DFT results

NaTl2SnCl5 [Cmc21] was studied in r²SCAN+rVV10, where its average QTAIM atomic volume of Na equals 9.6 Å³, its average QTAIM atomic volume of Tl equals 31.5 Å³, its average QTAIM atomic volume of Sn equals 25.1 Å³ and its average QTAIM atomic volume of Cl equals 32.1 Å³.

perovskite HgTiO3 [R-3c, No. 167] was studied in r²SCAN shifted to the HSE06 gap, where its n_o(589 nm) equals 2.76 and its n (E ∥ c, λ = 589 nm) equals 2.65.

monoclinic YZrSe3 [C2, No. 5] was studied in r²SCAN+rVV10, where its ρλ figure of merit along the worst transport axis equals 49.1 ×10⁻¹⁶ Ω m².

orthorhombic Ca2GaGe [Amm2, No. 38] was studied in r2SCAN meta-GGA, where its CIE 1976 lightness equals 73, its a* equals 4, its b* (CIELAB color) equals 3 and its C*_ab equals 5.

Within r2SCAN meta-GGA, tetragonal Ni9InGe2 [P4/mmm, No. 123] is found to have a ⟨q_Bader⟩(Ni) of -0.11 e, a ⟨q_Bader⟩(In) of 0.55 e and a ⟨q_Bader⟩(Ge) of 0.21 e.

hexagonal LaY2Mg6 [P6/mmm, No. 191] was studied in r2SCAN meta-GGA, where its plasma frequency ω_p equals 3.74 eV, its square root of the mean-square Fermi velocity equals 4.36 ×10⁵ m/s, its ρ_0λ product equals 16.3 ×10⁻¹⁶ Ω m², its minimum unscreened plasma frequency equals 3.10 eV, its highest plasma frequency ω_p in any direction equals 4.77 eV and its best-axis ρλ equals 10.1 ×10⁻¹⁶ Ω m².

Zr3InN [Pmmm] was studied in r2SCAN meta-GGA, where its number of 4d electrons per zirconium atom in filled states equals 2.9, its zirconium 4d band centre (filled states only, Fermi level at zero) equals -2.27 eV, its number of 5s electrons per indium atom in filled states equals 1.1, its indium 5s band centre (filled states only, Fermi level at zero) equals -6.22 eV, its number of 5p electrons per indium atom in filled states equals 2.4 and its indium 5p band centre (filled states only, Fermi level at zero) equals -2.49 eV.

CaTaWO6 [P42nm] was studied in r²SCAN+U, where its G-modulus equals 80.5 GPa, its Young's modulus equals 211 GPa, its transverse contraction ratio equals 0.31, its D_calc equals 7.40 g cm⁻³, its bulk modulus equals 186 GPa and its universal anisotropy index A^U equals 1.4.

orthorhombic Sc2HfRh3Si3 [Amm2, No. 38] was studied in r2SCAN meta-GGA, where its absorption cross section per particle volume (C_abs/V) for a small sphere immersed in water, 400 to 700 nm equals 13 μm²/μm³ and its absorption cross section per particle volume (C_abs/V) for a small sphere immersed in water, 700 to 1350 nm equals 5.6 μm²/μm³.

Within r2SCAN meta-GGA, Zr6IrSe2 [P-62m] is found to have an unscreened free-carrier plasma energy ħω_p of 3.26 eV, a smallest eigenvalue of the unscreened plasma frequency tensor of 1.93 eV, a position of the lowest plasmon resonance of 18.02 eV, a Q_LSP (−ε′/ε″) at 633 nm of 0.10, a solar energy absorption of an opaque layer of 39 % and a luminous transmittance of a 10 nm thick film of 19 %.

RaAl4 [I4/mmm] was studied in r2SCAN meta-GGA, where its ⟨q_Bader⟩(Ra) equals 1.18 e and its ⟨q_Bader⟩(Al) equals -0.30 e.

Within r2SCAN meta-GGA, monoclinic V2IrGe [P21/m, No. 11] is found to have a ⟨q_Bader⟩(V) of 0.92 e, a ⟨q_Bader⟩(Ir) of -1.50 e and a ⟨q_Bader⟩(Ge) of -0.34 e.

Within r²SCAN+rVV10, monoclinic KNaZnCl4 [P21/m, No. 11] is found to have a m_e* at 5° from c of 0.44 mₑ, an electron effective mass along b of 0.45 mₑ and an electron effective mass m* along a direction tilted 5° from the reciprocal axis a* of 0.47 mₑ.

Within r2SCAN meta-GGA, monoclinic Ba2Mg2Zn [C2/c, No. 15] is found to have a net magnetization of 0.019 T and a degree of spin polarisation at the Fermi energy of 4 %.

monoclinic FeCl2 [C2/m, No. 12] was studied in r²SCAN+U+rVV10, where its density of states effective mass of holes equals 13 mₑ, its effective density of states at the valence band edge at 300 K equals 1.2e+21 cm^-3 and its ΔE to next VB (same spin) equals 0.57 eV.

Within r2SCAN meta-GGA, monoclinic Ta2V2Mo3 [C2/m, No. 12] is found to have an average QTAIM atomic volume of Ta of 16.5 Å³, an average QTAIM atomic volume of V of 11.7 Å³ and an average QTAIM atomic volume of Mo of 17.5 Å³.

ZrMnGe [P-62m] was studied in r2SCAN meta-GGA, where its Zr atomic magnetic moment μ(Zr) equals -0.39 μB and its Mn atomic magnetic moment μ(Mn) equals 3.50 μB.

Within r²SCAN shifted to the HSE06 gap, monoclinic PbLa2F8 [C2/m, No. 12] is found to have a threshold energy for direct absorption of 1 per micrometer of 7.01 eV, a calculated energy difference ΔE (absorption onset minus band gap) of 0.06 eV, a threshold energy for direct absorption of 10 per micrometer of 7.03 eV, a 589 nm absorption coefficient due to k-conserving transitions of 0.00 per μm and a limiting efficiency of a 0.5-micrometre-thick solar cell based on the direct absorption spectrum of 0.0 %.

TiWIr6 [P-6m2] was studied in r2SCAN meta-GGA, where its unscreened free-carrier plasma energy ħω_p equals 4.83 eV, its smallest eigenvalue of the unscreened plasma frequency tensor equals 4.45 eV, its position of the lowest plasmon resonance equals 13.49 eV, its solar energy absorption of an opaque layer equals 40 %, its luminous transmittance of a 10 nm thick film equals 10 % and its hyperbolic bandwidth equals 0.00 eV.

monoclinic Cu5Si2Se7 [C2, No. 5] was studied in r2SCAN meta-GGA, where its volume equals 20.6 Å³/atom.

Within r2SCAN meta-GGA, tetragonal HfPt5Zn2 [I4/mmm, No. 139] is found to have a number of 5d electrons per hafnium atom in filled states of 2.9, a hafnium 5d band centre (filled states only, Fermi level at zero) of -3.74 eV, a number of 5d electrons per platinum atom in filled states of 9.1, a platinum 5d band centre (filled states only, Fermi level at zero) of -3.47 eV, a number of 3d electrons per zinc atom in filled states of 10 and a zinc 3d band centre (filled states only, Fermi level at zero) of -7.33 eV.

wurtzite InAs was studied in r²SCAN+rVV10, where its number of 5s electrons per indium atom in filled states equals 1.0, its band center ε_5s − E_VBM of occupied In states equals -5.92 eV, its number of 5p electrons per indium atom in filled states equals 1.7, its number of 4s electrons per arsenic atom in filled states equals 1.5, its band center ε_4s − E_VBM of occupied As states equals -10.69 eV and its number of 4p electrons per arsenic atom in filled states equals 3.8.

Within r²SCAN+rVV10, triclinic ScPSe3S [P-1, No. 2] is found to have an in-plane conduction-band effective mass of 0.72 mₑ, a density-of-states mass of conduction electrons of 1.8 mₑ, an effective DOS N_c (T = 300 K) of 6e+19 cm^-3, an energy separation to the next conduction band of 0.59 eV, a valence-band hole effective mass of 1.2 mₑ and an effective mass of holes within the layers of 1.0 mₑ.

orthorhombic Sc3OsC3 [Cmcm, No. 63] was studied in r2SCAN meta-GGA, where its ⟨q_Bader⟩(Sc) equals 1.69 e, its ⟨q_Bader⟩(Os) equals -0.08 e and its ⟨q_Bader⟩(C) equals -1.67 e.